DFT results

Calculations on a defect pair of substitutional boron and substitutional gallium (B_Si–Ga_Si) in silicon (charge -1, spin 1/2, about C3v symmetry, nucleus: Ga with 1 B at 2.32 Å and 3 Si at 2.42 to 2.43 Å, part of the defect, 2.32 Å from the atom with the most spin) with PBEsol on HSE06 geometries (remark: probably depends on the cell's size) yield a net spin on the atom (in its Voronoi cell) of 0.064 electrons.
With r2SCAN on HSE06 geometries, we obtain for oxygen on the carbon site (O_C) in 4H-silicon carbide (4H polytype, charge +1, spin 1/2, on the hexagonal site of C, about Cs symmetry, nucleus: C with 4 Si at 1.88 to 1.90 Å, 4.59 Å from the atom with the most spin, mean of 2 alike) a net spin on the atom (in its Voronoi cell) of 0.012 electrons.